Calculated properties

## orthorhombic tin silicide SnSi7 [Cmm2, #35], Cu_i^0, tin-rich, 24 atoms/cell
MS2 results
remark: doubtful: it includes the strain energy of another functional's geometry
defect formation energy: 1.54 eV

## orthorhombic Ga2AlNAs2 (100) surface [Imm2, #44], 7.4 Å thick
GGA-PBE results
work function: 4.62 eV

## orthorhombic TaW2 intermetallic [Fmmm, #69], (100) surface plane, 4.8 Å thick
GGA-PBEsol results
remark: doubtful: the cells may differ in a second way, such as a distortion that only some of them made, so their differences needn't come from the stated change
surface energy: 3.97 J/m²

## Hf2CSi [Pmc21]
MACE-MPA-0 (machine-learned potential) results
volume: 14.2 Å³ per atom